formula  symmetry  functional  result
C12H16K2MgN12O16  C2/m  r2SCAN+rVV10  m_e* (DOS) 4.2 m0; effective density of states in the conduction band at room temperature 2.2e+20 cm^-3; energy offset of the second conduction band from the first 0.04 eV; effective mass of holes 20 m0; density-of-states mass m_d* for holes 15 m0; effective density of states in the valence band at room temperature 1.5e+21 cm^-3
KPaWO6  Imma  r2SCAN meta-GGA  m_e* (DOS) 2.5 m0; effective density of states in the conduction band at room temperature 9.8e+19 cm^-3; energy offset of the second conduction band from the first 0.04 eV; effective mass of holes 2.8 m0; density-of-states mass m_d* for holes 3.0 m0; effective density of states in the valence band at room temperature 1.3e+20 cm^-3
Tl2RhF5  C2/c  r2SCAN meta-GGA  m_e* (DOS) 6.9 m0; effective density of states in the conduction band at room temperature 4.5e+20 cm^-3; energy offset of the second conduction band from the first 0.95 eV; effective mass of holes 3.2 m0; density-of-states mass m_d* for holes 3.4 m0; effective density of states in the valence band at room temperature 1.5e+20 cm^-3
CaCoP2O7  P-1  r2SCAN+U  m_e* (DOS) 29 m0; effective density of states in the conduction band at room temperature 3.9e+21 cm^-3; splitting between the lowest CB and the next like-spin CB 0.03 eV; effective mass of holes 12 m0; density-of-states mass m_d* for holes 8.3 m0; effective density of states in the valence band at room temperature 6e+20 cm^-3